Crystal	Symmetry	Functional	r2SCAN-calculated gap in the absence of spin-orbit effects [eV]
rhombohedral Na₂PbB₂O₆	R-3	r²SCAN	2.15
cubic AlLaF₆	Fm-3m	r²SCAN	7.24
C8H6ClNO4	P-1	r²SCAN	3.11
triclinic C₁₆H₁₈N₄O₄	P-1	r²SCAN	1.93
monoclinic C₁₈H₁₀Cd₂N₄O₁₂	C2/m	r²SCAN	1.99
monoclinic MgSr₂Cl₆	P2₁/c	r²SCAN	6.41
monoclinic RbSbSiS₄	P2₁/m	r²SCAN	2.09
tetragonal AlNaPo₂	I4/mcm	r²SCAN	1.25